Calculated properties

rhombohedral TaLaMg$_2$O$_6$ in R-3, No. 148, external pressure of 10 GPa by DFT-r2SCAN => optical absorption threshold at 10 per micron 5.106 eV, reflectance at 589 nm 12.04 %, index of refraction n for 589 nm light 2.062, Im(ñ) at 589 nm 0.000, index of refraction n for 193 nm light 2.220, Im(ñ) at 193 nm 0.948
cubic Rh$_4$Ti$_4$Sb$_3$As in P-43m, No. 215 by DFT-PBEsol => optical absorption threshold at 10 per micron 1.756 eV, reflectance at 589 nm 62.04 %, index of refraction n for 589 nm light 6.186, Im(ñ) at 589 nm 3.680, index of refraction n for 193 nm light 1.437, Im(ñ) at 193 nm 2.085
cubic SnTe by mBJ => optical absorption threshold at 10 per micron 0.814 eV, reflectance at 589 nm 72.97 %, index of refraction n for 589 nm light 3.024, Im(ñ) at 589 nm 5.344, index of refraction n for 193 nm light 1.510, Im(ñ) at 193 nm 1.719 [observed: refractive index = 6.5 (rock salt, 300 K)]
wolframite NbInO$_4$ by GW (G0W0@HSE06) => optical absorption threshold at 10 per micron 5.607 eV, reflectance at 589 nm 12.82 %, index of refraction n for 589 nm light 2.116, Im(ñ) at 589 nm 0.000, index of refraction n for 193 nm light 3.126, Im(ñ) at 193 nm 1.157
monoclinic AlInCl$_6$ in C2, No. 5, [100] axis strained uniaxially by +0.5% by EV93 => optical absorption threshold at 10 per micron 4.658 eV, reflectance at 589 nm 9.026 %, index of refraction n for 589 nm light 1.859, Im(ñ) at 589 nm 0.000, index of refraction n for 193 nm light 2.270, Im(ñ) at 193 nm 0.270
trigonal Al$_4$Ga$_2$P$_5$As in P3m1, No. 156, ε$_{biax}$ = -1.5% in the (0001) plane by DFT-PBEsol => optical absorption threshold at 10 per micron 2.834 eV, reflectance at 589 nm 31.92 %, index of refraction n for 589 nm light 3.597, Im(ñ) at 589 nm 0.032, index of refraction n for 193 nm light 1.286, Im(ñ) at 193 nm 2.780
orthorhombic IrAsTe in Pca2$_1$, No. 29, -2.25% strain along [010], no Poisson relaxation by DFT-PBEsol => optical absorption threshold at 10 per micron 1.756 eV, reflectance at 589 nm 51.08 %, index of refraction n for 589 nm light 5.730, Im(ñ) at 589 nm 1.249, index of refraction n for 193 nm light 1.506, Im(ñ) at 193 nm 2.652
monoclinic PbSn$_3$O$_8$ in Pm, No. 6, ε$_{biax}$ = +2% in the (001) plane by DFT-PBEsol => optical absorption threshold at 10 per micron 2.248 eV, reflectance at 589 nm 20.15 %, index of refraction n for 589 nm light 2.553, Im(ñ) at 589 nm 0.406, index of refraction n for 193 nm light 2.174, Im(ñ) at 193 nm 0.533